{"formula": "transition state of the gas-phase ligand exchange Ir(CH2CHCHCH2)Cp + AlH3 → IrH(CH2CHCHCH2) + AlH2Cp", "case": "singlet path, step 1 of 2", "xc": "ωB97X-D3(BJ)", "Ir-C distance (bond that the reaction breaks) [Å]": 2.17, "Ir-C Mayer bond order (bond that the reaction breaks)": 1.51, "Al-H distance (bond that the reaction breaks) [Å]": 1.61, "Al-H Mayer bond order (bond that the reaction breaks)": 0.80, "Ir-H distance (bond that the reaction forms) [Å]": 2.36, "Ir-H Mayer bond order (bond that the reaction forms)": 0.13}
{"formula": "Ir(CH₂CHCH₂)(CO)₃ + HCl → IrCl(CO)₃ + CH₃CHCH₂ protolysis transition state in the gas phase", "case": "singlet path", "xc": "ωB97X-D3(BJ)", "Ir-C distance (breaking bond) [Å]": 2.22, "Ir-C Mayer bond order (breaking bond)": 0.73, "H-Cl distance (breaking bond) [Å]": 1.54, "H-Cl Mayer bond order (breaking bond)": 0.50, "Ir-Cl distance (forming bond) [Å]": 2.58, "Ir-Cl Mayer bond order (forming bond)": 0.34}
{"formula": "product complex of the gas-phase protolysis Ir(EtCp)(chd) + N2H4 → Ir(NH2NH)(chd) + EtCpH", "case": "singlet; EtCpH: 1-ethylcyclopentadiene, chd: 1,3-cyclohexadiene", "xc": "ωB97X-D3(BJ)", "Ir-C distance (bond that the reaction breaks) [Å]": 2.18, "Ir-C Mayer bond order (bond that the reaction breaks)": 1.21, "H-N distance (bond that the reaction breaks) [Å]": 2.42, "H-N Mayer bond order (bond that the reaction breaks)": 0.00, "Ir-N distance (bond that the reaction forms) [Å]": 2.07, "Ir-N Mayer bond order (bond that the reaction forms)": 1.18}
{"formula": "gaseous Ir(C2H4)2⁺", "case": "singlet, cation of: bis(ethylene)iridium", "xc": "ωB97X-D3(BJ)", "remark": "a ground state's spin is unsure; the ion may have a lower form", "Ir-C distance (center to ligand) [Å]": 2.046, "C2H4-Ir-C2H4 angle [degrees]": 101}